First-principles data

Task: estimate the TPSS result for FeCo3 (Pmm2).
Answer: magnetic moment 1.80 μB per atom

Q: What does GGA-PBEsol give for In6NBr3 (Fm-3m) (on the lattice of Li6NBr3)?
A: The mean distance to the nearest neighbour is 2.308 Å and the mean distance from the In site to its first shell of neighbours is 2.059 Å.

Q: What does HSEsol give for Tl2BiSbSe4 (C2/m) (+2% biaxial strain in the (010) plane) (remark: doubtful: the gap is so narrow that the bands may be crossed or inverted)?
A: The calculated band gap is 0.04 eV.

Task: estimate the GGA-PBE result for HfMoN2 (P-6m2) (remark: without LO-TO splitting).
Answer: highest zone-center phonon 507 cm⁻¹